Computed values

With MACE-MPA-0 (machine-learned potential), we obtain for MnCu2Zn6 (C2/m, No. 12) (remark: not the ground state) a formation energy of -0.03 eV/atom.
Calculations on the (100) surface of InAu2Sb (Pmmn) (4.3 Å film) with PBEsol yield a surface energy of 0.71 J/m2.
With HSE06, we obtain for a (11-20)-oriented surface of Zr2GaN (R3m, No. 160) (film thickness 8.1 Å) (remark: doubtful: it includes the strain energy of another functional's geometry) a surface energy of 1.93 J/m2.
With r2SCAN, we obtain for a (1 0 0)-oriented surface of TiAg4 (I4/m, No. 87) (film thickness 9.6 Å) a mean distance to the nearest neighbour of 2.818 Å, a distance between the film's outermost nuclei of 8.970 Å and a shortest distance between two atoms of 2.795 Å.
With PBEsol, we obtain for TiPdAu2 (Pmmn, No. 59) a formation energy of -0.50 eV/atom.
With AM05, we obtain for the neutral nitrogen self-interstitial in HfGe2Si3N8 (R-3m, No. 166) (28-atom supercell) a net spin moment of the cell of 0.966 μB and a largest spin moment on one atom of 0.324 μB.
With rMS-RPBEl, we obtain for a film with its surfaces parallel to the (101) planes of FeAu4 (~8 Å thick ({551} of the parent cubic lattice)) a work function of 4.86 eV.
With rVV10, we obtain for neutral antisite tungsten on the molybdenum sublattice in WTiMo2Te8 (P-6m2, No. 187) (supercell size: 48 atoms, reference: pure elements) a formation energy of 0.61 eV.